Calculated properties

formula; symmetry; system; theory; remark; specific surface energy [J/m²]; observed
rock-salt BaSe; Fm3̄m; (110) slab, 14.1 Å film; r²SCAN; doubtful: it includes the strain energy of another functional's geometry; 0.7; -
rock-salt InN; Fm-3m; (110) surface, 6.6 Å film; r²SCAN; -; 1.7; -
In2PSb; P3m1; (11-20) surface, 13.3 Å film; PET-OMat-S (machine-learned potential); -; 0.3; -
PdAg₃; I4/mmm; (100) slab, 6.2 Å film; PBEsol; doubtful: it includes the strain energy of another functional's geometry; 1.3; -
B1 PbSe; -; (001) slab, 9.2 Å film; PW91; -; 0.2; -
ZrTiN₂; R3̄m; (112̄0) slab, 7.8 Å film; r²SCAN; -; 2.7; -
ZnTiO₃; Pna2₁; (010) slab, 10.2 Å film; MACE-MPA-0 (machine-learned potential); -; 1.1; -
Hf₃ZrN₄; C2/m; (010) slab, 8.0 Å film; PET-OMat-S (machine-learned potential); -; 2.2; -
ScGaN₂; P3m1; (112̄0) slab, 8.4 Å film; PET-OMat-S (machine-learned potential); -; 1.3; -
HfPt2Se5Te; Cm; (010) surface, 7.5 Å film; PBEsol; -; 0.9; -
antiferrodistortive SrTiO₃; -; (100) slab, 11.1 Å film; PBE+U; doubtful: it includes the strain energy of another functional's geometry; 1.2; -
FeCoB; Fmmm; (110) surface, 5.4 Å film; PET-OMat-S (machine-learned potential); -; 2.7; -
B1 ScN; -; (001) slab, 8.9 Å film; PBEsol; -; 1.4; -
CsRbF₂; R3̄m; (112̄0) slab, 4.2 Å film; PBE; -; 0.2; -
BiPd; P6₃/mmc; (112̄0) slab, 8.6 Å film; WC; doubtful: it includes the strain energy of another functional's geometry; 0.9; -
zinc-blende GaAs; -; (110) slab, 4.1 Å film; optB88-vdW; doubtful: it includes the strain energy of another functional's geometry; 0.6; surface energy = 0.86 J/m² (zinc-blende, (110) face)
FeMoSi₂; P2₁; (001) slab, 9.4 Å film; PET-OMat-S (machine-learned potential); -; 2.4; -
4H hexagonal Ag; -; (0001) slab, 12.1 Å film; SCC-DFTB (tight binding); -; 1.1; Ag (Fm-3m): mean surface energy = 1.086 J/m²
Co₂NiSi₆; I4/mmm; (100) slab, 3.8 Å film; LDA; doubtful: it includes the strain energy of another functional's geometry; 1.9; -
Ta₂NbC₃; I4/mmm; (001) slab, 13.5 Å film; PBE; -; 1.4; -
TiGeSi; C2/c; (001) slab, 4.3 Å film; PBEsol; -; 1.8; -
2H-CuInO₂; P6₃/mmc; (112̄0) slab, 6.6 Å film; PBE+D4; doubtful: it includes the strain energy of another functional's geometry; 1.1; -
Cd5S2Se2Te; I-4m2; (100) surface, 6.5 Å film; MACE-MPA-0 (machine-learned potential); -; 0.3; -
w-BN; P63mc; (11-20) surface, 12.8 Å film; CHGNet 0.3.0 (machine-learned potential); -; 1.2; -